| crystal | symmetry | case | method | remark | result |
|---|---|---|---|---|---|
| amorphous Ta₂O₅ film surface with an areal OH density of 4.7/nm² | - | reaction HfCp2Me2 → Hf(C5H5)2Me* + Me* (HfCp2Me2 = bis(cyclopentadienyl)dimethylhafnium), cell footprint 1.27 nm² | r2SCAN+rVV10 | one patch of a glass that a learned potential made; the slab has a lower form | d_TS(Hf–O) of the bond formed in the reaction 2.83 Å; d_TS(C–Ta) of the bond formed in the reaction 3.45 Å; d_TS(Hf–C) of the bond cleaved in the reaction 2.29 Å; lower bound on the magnitude of the imaginary vibrational frequency at the transition state 34 cm^-1 |
| amorphous In-Ga-Zn oxide (In:Ga:Zn = 3:1:1) | - | O atom (neighbours In at 2.09 Å (which has 4 O), In at 2.21 Å (6 O), In at 2.26 Å (6 O), In at 2.27 Å (4 O); 2.47 Å from the defect) at an O vacancy (charge +1; the missing O was bonded to 2 In and 2 Zn; nearest metals Zn at 1.7 Å, In at 2.1 Å, Zn at 2.3 Å, In at 2.4 Å and In at 3.8 Å) | r2SCAN | a learned potential made the glass; it may ionize in a larger cell; this form is never the stable one in HSE06 | s contribution to the local spin moment in the PAW sphere 0.009 electrons; p spin population ρ_p inside the atom's PAW sphere 0.063 electrons |
| beta-Si₃N₄ | #176 | silicon–vacancy defect pair (Si_N–V_N), charge -1, spin 1/2, on the N site with 3 Si at a mean 1.74 Å and the N site with 3 Si at a mean 1.74 Å, about C1 symmetry, nucleus: N with 3 Si at 1.71 to 1.76 Å, 1.76 Å from the atom with the most spin | HSE06 | this charge is never the stable one | isotropic ¹⁴N hfcc 5.79 MHz; ¹⁴N dipolar HFCC A_dip (A∥ = A_iso + 2A_dip) 1.14 MHz; ¹⁴N quadrupole coupling constant e²qQ/h -2.54 MHz; quadrupole asymmetry parameter 0.16; site spin magnetisation (Voronoi-cell integration) 0.023 electrons; atomic s spin population ρ_s (PAW sphere) 0.002 electrons |
| atomic O adsorbed on H-covered Co(0001) (1 ML H in fcc sites) | - | at an adsorbate coverage of 1.19 per square nanometre | vdW-DF2 | at best metastable, as a reacted form is lower in r2SCAN+rVV10; a bond of the surface opens | shortest adsorbate–surface O–Co distance 1.85 Å |
| amorphous SiO₂ surface model (OH coverage = 4.1 nm⁻²) | - | band of the rock of CH3 bonded to Si (the highest in wavenumber of 3 such; 2 modes per cell) at the reacting site after the step O-H* + SiMe3Cl → O-SiMe2Cl* + CH4, cell covering 1.5 square nanometres | rev-vdW-DF2 | such values missed their lab check in r2SCAN+rVV10; one small patch, and a learned potential made the glass; the product may have lower forms | harmonic band position averaged over modes with intensities as weights 822 cm^-1 |
| antipolar Pbca-ZrO₂ with 12.5% of the host cations replaced by yttrium and 12.5% by niobium | - | fully relaxed, single Zr₂₄Y₄Nb₄O₆₄ SQS | HSE06 on r2SCAN+rVV10 geometries | not checked against measurements | HOMO energy relative to the polar Pca2_1 phase, anion-aligned -0.07 eV; conduction band minimum relative to that of the polar Pca21 phase (aligned at the anions) -0.17 eV |
| adatom of H on free-standing pentagonal monolayer PdS₂ | - | - | rev-vdW-DF2 | not checked against measurements | E_f(q = 0), H₂ gas reference 0.95 eV |
| rock salt GaN with Zn on 4.17% of the cation sites and Si on 4.17% of the cation sites | - | stress-free, one quasi-random Ga44Zn2Si2N48 cell | LDA | not checked against measurements | cell length a 4.176 Å |
| reaction Al(CH3CH(CH2)CH3)(EtCp)* → Al(EtCp)* + CH3CH(CH2)CH3* on Al/Co-terminated CoAl(110) | - | - | RPBE//rev-vdW-DF2 | the program warned about an electronic state | reaction barrier measured from the adsorbed reactant 1.27 eV |
| In-Ga-Zn oxide (amorphous, 1:3:2 metal atomic ratio) | - | O atom (neighbours Ga at 1.84 Å (which has 4 O), Ga at 1.84 Å (3 O), Ga at 2.03 Å (5 O); 3.23 Å from the defect) at an O vacancy holding one H (charge 0; as H on metal; the missing O was bonded to 2 Ga and 1 Zn; nearest metals Ga at 1.6 Å, Ga at 1.9 Å, Zn at 2.2 Å, Ga at 3.2 Å and Ga at 3.3 Å) | LAK on r2SCAN geometries | not checked against measurements; a learned potential made the glass; this form is never the stable one in HSE06 | A_iso(¹⁷O) -54.4 MHz; principal ¹⁷O hyperfine coupling constant of smallest magnitude -45.2 MHz; ¹⁷O hyperfine principal value (intermediate in magnitude) -45.4 MHz; ¹⁷O HFC tensor principal value of greatest magnitude -72.6 MHz |
| the gas-phase dissociative ionization e⁻ + SiFCl → SiF⁺ + Cl + 2 e⁻ | - | - | ωB97M-V//ωB97X-D3(BJ) | not checked against measurements | thermodynamic energy threshold E_thr at 0 K 11.90 eV |
| crystalline germanium (Fd-3m) with 8.1×10²⁰ cm⁻³ of arsenic impurities occupying 1.85% of the lattice sites | - | periodically repeated neutral dopants, lattice constants fixed at the undoped r2SCAN values, no SOC, L-point conduction band edge | r2SCAN | not checked against measurements; the Fermi level is uncertain; the sampled k-points may miss some valleys | Fermi level position above the CBM 0.462 eV |